DFT results

crystal, symmetry, case, theory, remark, result
gold, "Fm-3m, #225", (001) in-plane biaxial strain of +1.6%, EAM (force field), -, strain energy per atom 1.610 meV per atom; mean biaxial stress (tension positive) 0.714 GPa
MnPt6Ni5, "P4/mmm, #123", (001) in-plane biaxial strain of -1%, DFT (PBE), doubtful, strain energy per atom 1.929 meV per atom
SiGe5N8, "Pm, #6", under uniaxial strain of +1.5% in the [001] direction, DFT (PBEsol), -, strain energy per atom 1.839 meV per atom; stress along the uniaxial loading direction (positive for tension) 3.414 GPa
SnGe4SiN8, "Pm, #6", under uniaxial strain of -2.4% in the [100] direction, MACE-MPA-0+D3(BJ) (machine-learned potential), -, strain energy per atom 2.927 meV per atom; stress along the uniaxial loading direction (positive for tension) -3.096 GPa
CdZnTe2, "P3m1, #156", "-2.4% biaxial strain parallel to (0001), zero out-of-plane strain", bond-order (force field), -, strain energy per atom 9.875 meV per atom; mean biaxial stress (tension positive) -2.363 GPa
Be5Sc, "P6/mmm, #191", (0001) in-plane biaxial strain of -1%, PET-MAD-S 1.6 (machine-learned potential), -, strain energy per atom 1.713 meV per atom; mean biaxial stress (tension positive) -2.695 GPa
theta-aluminum oxide, -, "-3% biaxial strain parallel to (001), zero out-of-plane strain", rigid-ion Morse (force field), -, strain energy per atom 23.62 meV per atom; mean biaxial stress (tension positive) -14.59 GPa
Mg2In2O5, "P63/mmc, #194", (11-20) in-plane biaxial strain of -1%, DFT (PBE), -, strain energy per atom 1.476 meV per atom; mean biaxial stress (tension positive) -1.613 GPa
Co2NiCu2, "R3m, #160", "-1.5% biaxial strain parallel to (0001), zero out-of-plane strain", MACE-MPA-0 (machine-learned potential), -, strain energy per atom 7.090 meV per atom; mean biaxial stress (tension positive) -6.995 GPa
bilayer iridate Sr3Ir2O7, "Ccce, #68", under uniaxial strain of +2% in the [100] direction, r2SCAN meta-GGA, -, strain energy per atom 1.866 meV per atom; stress along the uniaxial loading direction (positive for tension) 2.362 GPa
TiGeO4, "Pmmm, #47", under uniaxial strain of +1% in the [100] direction, PET-MAD-S 1.6 (machine-learned potential), -, strain energy per atom 1.210 meV per atom; stress along the uniaxial loading direction (positive for tension) 3.905 GPa
B2 cobalt aluminide, -, (001) in-plane biaxial strain of -1%, EAM (force field), -, strain energy per atom 0.175 meV per atom; mean biaxial stress (tension positive) -0.005 GPa